{"formula": "Mo2VSe6", "sg": "Cm", "xc": "DFT (LDA)", "N(E) within ~0.2 eV of EF [states/eV per atom]": 0.435, "spin polarisation in the vicinity of the Fermi level [%]": -7.26, "largest single-site spin moment (m_max) [Bohr magnetons]": 0.492}
{"formula": "Sc3Pt2 intermetallic", "case": "(10-10)-cut slab, ~12 Å thick, outermost Pt replaced by Pd", "xc": "DFT (LDA)", "N(E) within ~0.2 eV of EF [states/eV per atom]": 0.891}
{"formula": "RhCo2", "sg": "P4/nmm", "case": "(100) surface, 3.9 Å film", "xc": "DFT-PBEsol", "N(E) within ~0.2 eV of EF [states/eV per atom]": 1.544, "spin polarisation in the vicinity of the Fermi level [%]": -38.15, "largest single-site spin moment (m_max) [Bohr magnetons]": 1.930}
{"formula": "RhPdZnGa", "case": "(110) film, about 8 Å thick", "xc": "DFT-HSE06", "remark": "doubtful", "N(E) within ~0.2 eV of EF [states/eV per atom]": 0.297}
{"formula": "VRuO3 (vanadium ruthenium oxide)", "sg": "P-1, #2", "case": "(010) face, 16.9 Å thick film", "xc": "DFT-r2SCAN", "remark": "doubtful", "N(E) within ~0.2 eV of EF [states/eV per atom]": 0.327, "spin polarisation in the vicinity of the Fermi level [%]": 88.91, "largest single-site spin moment (m_max) [Bohr magnetons]": 1.409}
{"formula": "LaCo2Ga5 intermetallic", "sg": "Immm, #71", "xc": "DFT-PBEsol", "N(E) within ~0.2 eV of EF [states/eV per atom]": 0.525, "VRH shear modulus G [GPa]": 48.40, "aggregate Young's modulus Y (VRH) [GPa]": 125.1, "VRH Poisson's ratio": 0.293, "isotropic aggregate VP [km/s]": 4.647, "polycrystalline transverse sound velocity [km/s]": 2.516}
{"formula": "K2CuO2 (potassium copper oxide)", "case": "(110)-cut slab, approximately 11 Å thick, indexed in the ordered unit cell, with Hg on the outermost Cu sites", "xc": "DFT-PBEsol", "N(E) within ~0.2 eV of EF [states/eV per atom]": 0.490, "spin polarisation in the vicinity of the Fermi level [%]": -98.88, "largest single-site spin moment (m_max) [Bohr magnetons]": 0.384}
{"formula": "Y2PdGa2 intermetallic", "sg": "C2/m, #12", "case": "(010) face, 6.4 Å thick film", "xc": "DFT-HSE06", "N(E) within ~0.2 eV of EF [states/eV per atom]": 0.672}
{"formula": "Zr2TiGe2 (zirconium titanium germanide)", "sg": "P4/mbm, #127", "case": "(100) face, 10.4 Å thick film", "xc": "DFT (LDA)", "N(E) within ~0.2 eV of EF [states/eV per atom]": 1.212}
{"formula": "ordered W1.5Mo1.5Al", "sg": "R32, #155", "xc": "HISS", "N(E) within ~0.2 eV of EF [states/eV per atom]": 0.345}
{"formula": "V2GaC (vanadium gallium carbide)", "sg": "R3m, #160", "case": "(11-20) face, 5.8 Å thick film", "xc": "DFT-r2SCAN", "N(E) within ~0.2 eV of EF [states/eV per atom]": 0.520, "spin polarisation in the vicinity of the Fermi level [%]": 36.04, "largest single-site spin moment (m_max) [Bohr magnetons]": 1.147}
{"formula": "YAlSi (yttrium aluminum silicide)", "sg": "I4_1md, #109", "xc": "DFT-HSE06", "N(E) within ~0.2 eV of EF [states/eV per atom]": 0.092}
{"formula": "Ti4C2PSe", "sg": "P-6m2, #187", "xc": "DFT (LDA)", "N(E) within ~0.2 eV of EF [states/eV per atom]": 0.419}
{"formula": "Co2AgCu intermetallic", "sg": "R3m, #160", "case": "(11-20) face, 7.8 Å thick film", "xc": "DFT-PBEsol", "N(E) within ~0.2 eV of EF [states/eV per atom]": 0.729, "spin polarisation in the vicinity of the Fermi level [%]": -49.53, "largest single-site spin moment (m_max) [Bohr magnetons]": 1.858}
{"formula": "(10-10) Hf3Ti3Ge2Si surface", "sg": "P-62m, #189", "case": "18.1 Å thick film", "xc": "DFT-PBEsol", "N(E) within ~0.2 eV of EF [states/eV per atom]": 0.750}
{"formula": "PtPd5", "sg": "C2/m", "case": "(100) surface, 4.5 Å film", "xc": "DFT (LDA)", "N(E) within ~0.2 eV of EF [states/eV per atom]": 2.369}